Calculated properties

DFT-r2SCAN run on Ni5SnAs (nickel tin arsenide) [P4/mmm] finished: electron occupation of the 3d subshell per nickel atom = 8.9, occupied Ni 3d band centre relative to EF = -2.11 eV, electron occupation of the 5s subshell per tin atom = 1.4, occupied Sn 5s band centre relative to EF = -9.02 eV, electron occupation of the 5p subshell per tin atom = 3.1, occupied Sn 5p band centre relative to EF = -4.62 eV
r2SCAN+U run on Ce3CmZr4O14 [R-3m] finished: formation energy per atom = -3.85 eV atom⁻¹
r2SCAN+rVV10 run on NpHf2Se6 (neptunium hafnium selenide) [C2/m] finished: average Bader volume of Np = 19.9 Å^3, average Bader volume of Hf = 13.2 Å^3, average Bader volume of Se = 33.4 Å^3
r2SCAN+rVV10 run on Sn2GeSe3 [P3m1] finished: calculated Eg (direct) = 0.29 eV, calculated energy gap including spin-orbit interaction = 0.17 eV
r2SCAN+U run on LiMn2O2(PO4)2 [P1] finished: Vzz(Li) = 0.133 ×10²¹ V/m², asymmetry parameter of the electric field gradient at Li = 0.34, Li NQCC (absolute value) = 0.128 MHz, frequency of the uppermost Li NQR line = 0.065 MHz
DFT-r2SCAN run on SrTiV2O8 [C2/c] finished: electron occupation of the 3d subshell per titanium atom = 1.9, occupied Ti 3d band centre relative to the VBM = -3.17 eV, electron occupation of the 3d subshell per vanadium atom = 2.9, occupied V 3d band centre relative to the VBM = -2.96 eV, electron occupation of the 2p subshell per oxygen atom = 4.8, occupied O 2p band centre relative to the VBM = -1.97 eV
DFT-r2SCAN run on intermetallic Pu5Ru3 [I4/mcm] finished: electronic density of states N(EF) with SO coupling = 1.64 per eV per atom
DFT-r2SCAN run on Ca2MgAg5 [I4/mmm] finished: interband ε2 at 0.5 eV = 74, interband ε2 at 0.75 eV = 45, interband ε2 at 1 eV = 25, interband ε2 at 1.25 eV = 17, interband ε2 at 1.5 eV = 13, interband ε2 at 2 eV = 9.2